Computed values

Sr2Zn6Si3 (P-62m) was studied in DFT (r2SCAN), where its bulk modulus equals 68 GPa.
BaGa2SiSe6 (P1) was studied in r2SCAN+rVV10, where its bulk modulus equals 35 GPa.
Al(SO4)F (P-1) was studied in r2SCAN+rVV10, where its bulk modulus equals 82 GPa.
triclinic Gd₅Te₇ (P-1, no. 2) was studied in DFT (r2SCAN), where its bulk modulus equals 36 GPa.
hexagonal AlLu₃ (P6₃/mmc, no. 194) was studied in DFT (r2SCAN), where its bulk modulus equals 55 GPa.
Ta3Si2 (P4/mbm) was studied in DFT (r2SCAN), where its bulk modulus equals 225 GPa.
Within DFT (r2SCAN), CaMg2N2 (P-3m1) is found to have a bulk modulus of 111 GPa.
Within r2SCAN+rVV10, orthorhombic AlCdSbS (Pmn2₁, no. 31) is found to have a bulk modulus of 57 GPa.
hexagonal Ag₃Ca₃SiP₂ (P-62m, no. 189) was studied in DFT (r2SCAN), where its bulk modulus equals 72 GPa.
Within r2SCAN+rVV10, Ta2W (I4/mmm) is found to have a bulk modulus of 239 GPa.
Within DFT (r2SCAN), Sc2SnO5 (Amm2) is found to have a bulk modulus of 165 GPa.
Within DFT (r2SCAN), Ni6GeSb (P-6m2) is found to have a bulk modulus of 200 GPa.
Within DFT (r2SCAN), SmFeAl4 (Pmma) is found to have a bulk modulus of 90 GPa.
Within DFT (r2SCAN), Th2Cu7Al3 (P2/m) is found to have a bulk modulus of 124 GPa.
orthorhombic Ni₃O₅H₄ (Pnma, no. 62) was studied in r2SCAN+U, where its bulk modulus equals 27 GPa.
Within DFT (r2SCAN), KPb (I41/acd) is found to have a bulk modulus of 13 GPa.
Ti3Mn (Immm) was studied in r2SCAN+rVV10, where its bulk modulus equals 147 GPa.
tetragonal In₃CuAs₂Se₂ (P-4m2, no. 115) was studied in r2SCAN+rVV10, where its bulk modulus equals 62 GPa.
YZrB4 (P6/mmm) was studied in DFT (r2SCAN), where its bulk modulus equals 202 GPa.
tetragonal Nb₃P₂ (P4/m, no. 83) was studied in r2SCAN+rVV10, where its bulk modulus equals 202 GPa.
orthorhombic Cd₃Te₂S (Imm2, no. 44) was studied in r2SCAN+rVV10, where its bulk modulus equals 48 GPa.
orthorhombic CrY₂SbO₇ (Imma, no. 74) was studied in DFT (r2SCAN), where its bulk modulus equals 193 GPa.
Within DFT (r2SCAN), cubic ordered Sn₀.₅Ge₀.₅ (F-43m, no. 216) is found to have a bulk modulus of 55 GPa.
rhombohedral MoTiN₂ (R-3m, no. 166) was studied in DFT (r2SCAN), where its bulk modulus equals 325 GPa.